Calculations on the gas-phase dissociative electron attachment e⁻ + Nb(O)HEt2 → Nb(O)Et2⁻ (rearranged) + H with r²SCAN-D4//ωB97X-D3(BJ) (remark: not checked against measurements; a ground state's spin is unsure) yield a thermodynamic threshold energy at 0 K of 2.44 eV.

With PBEsol on r²SCAN geometries, we obtain for Fe at an interstitial site (Fe(i)) in orthorhombic titanium monosilicide (Pnma) (remark: not checked against measurements) an E_sol(Fe) vs. bulk Fe of 1.94 eV.

Calculations on cubic barium fluoride (Fm-3m) (CaF2 prototype, tensile axis ∥ [110], all other σ_ij = 0) with r²SCAN yield a length of the most stretched Ba–F bond at 0% tensile strain of 2.682 Å, a length of the most stretched Ba–F bond at 1% tensile strain of 2.693 Å, a length of the most stretched Ba–F bond at 2.5% tensile strain of 2.709 Å, a length of the most stretched Ba–F bond at 5% tensile strain of 2.740 Å, a length of the most stretched Ba–F bond at 7.5% tensile strain of 2.775 Å and a length of the most stretched Ba–F bond at 10% tensile strain of 2.814 Å.

Calculations on an Al atom (in C2H6Al; bonded to 2 C, and to 2 O of the surface) of the adsorbed product of the step O-H* + AlMe3 → O-AlMe2* + CH4 on α-quartz SiO2(10-10) bearing 7.6 vicinal Si-OH per nm² (surface coverage 0.76 nm⁻²) with PBEsol ΔSCF on r²SCAN+rVV10 geometries (remark: its lab check passed, but had no case like this; its calibration, in a metal, may not carry over; the product may have lower forms) yield an E_B(Al 2p3/2) (adsorbate-free surface E_vac = 0, calibrated to one experimental line) of 78.76 eV.

With HSE06, we obtain for an O vacancy with added NH near the a-La2O3/a-SiO2 interface (at a depth of 1.8 Å in amorphous La2O3 from interface 1) (remark: one site in one model; the glass itself may hold the carrier; the passivant doesn't stay bonded at the defect; its depth differs with its charge; this method missed its lab check) an E_t − E_v (0/-2), a-La2O3 of 3.98 eV.

Calculations on the reaction SiH2Cl2* → SiHCl2* + H* on Si-terminated Mo3Si(110) precovered with 7.4 Br per nm² (1.35 nm² cell) with optB88-vdW//rev-vdW-DF2 (remark: the same calculation in rev-vdW-DF2 missed its lab check on clean surfaces' barriers; an adsorbed state may be short-lived; the saddle has no imaginary mode on a rigid slab; the layer rearranges into a higher form than its reference, and a lower one may exist) yield a reverse reaction barrier with respect to separately adsorbed products of 0.22 eV.

With r²SCAN+rVV10//rev-vdW-DF2, we obtain for CH3CH2I adsorbed on Ru(0001) precovered with 1.3 PhEt per nm² (1.59 nm² cell, PhEt: ethylbenzene) (remark: the same calculation in rev-vdW-DF2 missed its lab check on clean surfaces; the clean surface's cell may differ in width) a coverage-induced change in adsorption energy from the clean surface (positive if weaker) of 0.23 eV.

Calculations on Re cluster with 6 atoms on Ti(0001) (minimum-energy surface-parallel geometry) with PBEsol (remark: the program warned about an electronic state; the slab's magnetism may be an artefact) yield a shortest Re-Re distance in the cluster of 2.50 Å, a d_min(Ti_surf) of 2.35 Å, a net spin magnetization of the cluster by Hirshfeld partitioning of 0.0 μ_B and an adhesion energy of the cluster to the support, without cluster relaxation energy (positive = attractive) of 25.73 eV.